At the r2SCAN+rVV10 level, a (101)-oriented surface of Fe4 Hf5 Pd1 [P4/mmm, tetragonal] (9.1 Å film) shows a work function of 4.0 eV.
At the HSE level, a (11-20) film of Ba3Au (about 14 Å thick, with Cu for the outermost Au) shows a work function of 2.4 eV.
At the r²SCAN level, a slab model of the (100) surface of In1 Zn1 Zr2 (about 11 Å thick ({110} on the underlying tetragonal axes), with Cd for the outermost In) shows a work function of 3.9 eV.
At the r²SCAN level, a slab model of the (101̄0) surface of Co3 Fe1 Sc2 (about 8 Å thick (on the ordered crystal's own axes)) (remark: doubtful) shows a work function of 3.3 eV.
At the rev-vdW-DF2 level, a (101̄0)-oriented surface of Co1 Pd1 Sb2 [P3̄m1, trigonal] (17.1 Å film) shows a work function of 4.8 eV.
According to r²SCAN, a (110)-oriented surface of Cu1 In1 Nb1 Rh1 [F4̄3m, cubic] (8.9 Å film) has a work function of 4.4 eV.
According to HSE, the (010) surface of Ru2AgCu3 [Amm2] (3.8 Å film) has a work function of 4.2 eV.
At the r2SCAN+rVV10 level, a (001)-oriented surface of Co1 P2 Ru1 [P2₁/m, monoclinic] (11.5 Å film) shows a work function of 5.3 eV.
At the r2SCAN+rVV10 level, the (010) surface of Zr2Ta2MoC5 [Imm2] (9.0 Å film) shows a work function of 3.5 eV.
According to r2SCAN+SOC, a (110)-oriented surface of MoAs₂ (molybdenum diarsenide) [Cmc2₁, orthorhombic] (9.3 Å film) has a work function of 4.9 eV.
According to HSE06+D3(BJ), a freestanding sheet of Pt3 Se7 Ta1 Te1 [Pm, monoclinic] (2 layers) (remark: doubtful) has a work function of 4.7 eV.
According to DFT-LDA, a (010)-oriented surface of Ag2 Si4 Y3 [C2/m, monoclinic] (8.4 Å film) has a work function of 4.0 eV.
According to GGA-PBEsol, a slab model of the (110) surface of Al1 Co3 Pt2 (about 8 Å thick ({110} on the underlying tetragonal axes), with Ti for the outermost Al) has a work function of 4.8 eV.
At the r2SCAN+rVV10 level, a (112̄0)-oriented surface of Lu1 O2 Sc1 [R3̄m, rhombohedral] (8.6 Å film) shows a work function of 2.7 eV.
According to HSE, a slab model of the (001) surface of Ge1 Ni3 Si2 (about 8 Å thick ({101} on the underlying tetragonal axes), with Co for the outermost Ni) (remark: doubtful) has a work function of 4.2 eV.
According to DFT-LDA, a (010)-oriented surface of Cu2 In2 Sb1 [C2/m, monoclinic] (11.5 Å film) has a work function of 4.6 eV.